We ran r2SCAN+rVV10 on a shorted capacitor of wurtzite AlN (0001) between Ru(0001) electrodes (12 cation planes thick, hcp Ru strained to fit the film, abrupt single-domain model) (remark: not checked against measurements) and found that its polarization along the film normal for the mid-film geometry at zero electric field, with respect to the layered hexagonal structure is 135.4 μC/cm2, its strain normal to the interface at the film's mid-thickness, taking bulk with the same in-plane lattice as zero is -0.1 % and its average out-of-plane polar cation–anion displacement in the bulk is 0.59 Å.